Crystal, Symmetry, Case, Method, Remark, Result
tetragonal GeSi₃, "P-4m2, #115", "Co interstitial (Coᵢ), chemically ordered alloy, growth conditions giving the lowest formation energy, Δμ(Co) = -1.23 eV with respect to elemental Co", r2SCAN with HSE06 band edges, a lower state may be missing; not checked against measurements, ΔEf(q = +1) with the Fermi energy at the VBM 2.13 eV; ΔEf(q = 0) with the Fermi energy at the VBM 2.90 eV; ΔEf(q = -1) with the Fermi energy at the VBM 3.85 eV; defect formation energy with EF halfway between the VBM and CBM 2.60 eV
CuAu-ordered GaAlAs₂, "P-4m2, #115", "substitutional Na on the Ga site (Na_Ga), ordered alloy, under the most favorable growth conditions for the defect, Δμ_Na = -0.85 eV and Δμ_Ga = -0.72 eV relative to the elemental phases", r2SCAN with HSE06 band edges, not checked against measurements, ΔEf(q = 0) with the Fermi energy at the VBM 3.15 eV; ΔEf(q = -1) with the Fermi energy at the VBM 3.28 eV; ΔEf(q = -2) with the Fermi energy at the VBM 3.86 eV; defect formation energy with EF halfway between the VBM and CBM 2.01 eV
3R-MoS₂, "R3m, #160", "substitutional As on the S site (As_S), site 3a, first shell 3 × Mo at 2.40 Å on average, in the dopant's best-case growth limit, with As at -0.19 eV and S at -1.23 eV versus their elemental reference phases", r2SCAN+rVV10 with HSE06 band edges + a hydrogenic model with r2SCAN's band mass, not checked against measurements, ΔEf(q = 0) with the Fermi energy at the VBM 0.96 eV
rutile MgF2, P42/mnm, "Si on F's site, in the growth that favours it most, with chemical potentials relative to the elements of 0 eV for Si and -5.61 eV for F", r2SCAN with HSE06 band edges, an unsure finite-size correction; not checked against measurements, ΔEf(q = +3) with the Fermi energy at the VBM -11.44 eV; ΔEf(q = +2) with the Fermi energy at the VBM -6.22 eV; ΔEf(q = -3) with the Fermi energy at the VBM 32.05 eV
triclinic HfZrO₄ (hafnium zirconium oxide), "P-1, #2", "substitutional H on the O site (H_O), ordered alloy, Wyckoff position 2i with 1 Hf, 2 Zr and 1 O neighbors at an average distance of 2.20 Å, most favorable growth conditions for this defect, Δμ_H = -0.71 eV, Δμ_O = -5.38 eV", r2SCAN with HSE06 band edges + a polaron self-interaction correction, not checked against measurements, ΔEf(q = 0) with the Fermi energy at the VBM 1.25 eV
sinoite (Si₂ON₂), -, "substitutional Se on the N site (Se_N), optimal growth conditions for doping, Se at -0.77 eV and N at -2.3 eV on a chemical-potential scale where the pure elements are 0", r2SCAN with HSE06 band edges, not converged with the cell's size; an unsure finite-size correction; not checked against measurements, ΔEf(q = -3) with the Fermi energy at the VBM 20.39 eV; ΔEf(q = -4) with the Fermi energy at the VBM 27.90 eV
c-Si, -, "substitutional Hf (Hf_Si), atoms exchanged with reservoirs of the pure elements", hybrid DFT (HSE06), not converged with the cell's size; a hybrid suits this metal reservoir poorly; not checked against measurements, ΔEf(q = +1) with the Fermi energy at the VBM 2.33 eV
rhombohedral ZnInGaO₄ (zinc indium gallium oxide), "R3m, #160", "Pt interstitial (Ptᵢ), optimal growth conditions for doping, Pt at 0 eV on a chemical-potential scale where the pure element is 0", r2SCAN with HSE06 band edges, a lower state may be missing; an unsure finite-size correction; not checked against measurements, ΔEf(q = +4) with the Fermi energy at the VBM -2.18 eV; ΔEf(q = +3) with the Fermi energy at the VBM -0.91 eV